Simulation summary

[ωB97X-D3(BJ)] gaseous Ta(SH)4⁺, singlet, cation of: tetrakis(sulfanyl)tantalum: center-to-ligand d_min(Ta–S) = 2.283 Å, longest center-to-ligand Ta–S distance = 2.307 Å, minimum S-Ta-S angle = 106 degrees, maximum bond angle θ(S-Ta-S) = 115 degrees